Computed values

formula & space group & method & N(EF) [per eV per atom] \\
\hline
Ti4CuC3 & P63/mmc & DFT-r2SCAN & 0.47 \\
Nb5VMo4 & P4/mmm & DFT-r2SCAN & 0.76 \\
MgAgGa2 & I4/mmm & DFT-r2SCAN & 0.28 \\
antiperovskite Mn3CuN & Pm-3m & DFT-r2SCAN & 0.29 \\
Mg2MnPd8 & C2/m & DFT-r2SCAN & 0.45 \\
MoAl₅ & P321 & DFT-r2SCAN & 0.21 \\
SrAg₂ZnGa & Imm2 & DFT-r2SCAN & 0.40 \\
Ca₄Pd₃ & R3̄m & DFT-r2SCAN & 0.44 \\